monoclinic HfO2 (P21/c, #14), (Y_Hf–W_Hf) defect complex, net charge +1 e by DFT-r2SCAN -> Bader atomic charge at a single O site (distance to defect centre: 1.2 Å) -1.22 e, Bader atomic charge at a single O site (distance to defect centre: 1.3 Å) -1.15 e, Bader atomic charge at a single O site (distance to defect centre: 2.4 Å) -1.16 e, O Bader charge (mean of 2 atoms, 2.6 Å from defect centre) -1.31 e, Bader atomic charge at a single O site (distance to defect centre: 2.7 Å) -1.35 e, Bader charge of one O atom 3.1 Å from the defect center (lower value of the 2 types at that distance) -1.37 e
hydroxyl-covered wurtzite-type ZnO(0001) bearing 5.6 bridge-bonded OH groups per square nanometer, surface O atom (bonded to Zn, and to Si of the adsorbate; accepting an H bond from O; 0.6 Å above the adsorbate-free surface's top heavy atom) beside reacted SiH3(NiPr2) (split into C6H16NSi (on O) and H (on Zn)), coverage = 0.92/nm2 by r2SCAN on r2SCAN+rVV10 geometries (remark: the slab has an unscreened polarization field; other products may be lower) -> ground-state q_Bader(O) -1.51 e, final-state Bader charge of O, including the core-hole charge -0.88 e
adsorbate-free β-Ga2O3(010), O atom (bonded to C, and to Ga of the surface; accepting an H bond from O) of intact adsorbed hexafluoroacetylacetone (enol), coverage = 0.73/nm2 by r2SCAN on r2SCAN+rVV10 geometries (remark: the surface is metastable, as it has a lower form; at best metastable, as a reacted form is lower; a bond of the surface opens) -> ground-state q_Bader(O) -1.18 e, final-state Bader charge of O, including the core-hole charge -0.69 e, gain in QTAIM electron population of the adsorbate due to the core hole (exaggerates the charge transfer) 0.32
amorphous Al2O3 with 7.2 OH per nm², surface O atom (bonded to 2 Al; 4.9 Å below the adsorbate-free surface's top heavy atom) beside reacted ZrCp(NMe2)3 (turned into C11H24N3Zr (with H from the slab, on O)), coverage 0.45 per nm² by r2SCAN on r2SCAN+rVV10 geometries (remark: one small patch, and a learned potential made the glass; the surface is metastable, as it has a lower form; other products may be lower) -> ground-state q_Bader(O) -1.64 e, final-state Bader charge of O, including the core-hole charge -0.91 e